r2SCAN ΔSCF on r2SCAN+rVV10 geometries gives a surface Hf atom (bonded to 6 O, and to F of the adsorbate; 1.6 Å below the adsorbate-free surface's top heavy atom; one of 2 alike) beside intact adsorbed WF6 on hydroxylated monoclinic HfO2(-111), with 2.3 terminal OH and 2.3 bridging OH per nm² (coverage 0.76 per nm²) (remark: its lab check passed, but had no case like this; its calibration, in a metal, may not carry over; less sure for a transition metal in a compound) a core-level Hf 4f7/2 binding energy (from the vacuum level of the adsorbate-free surface, calibrated to one measured line) of 21.63 eV.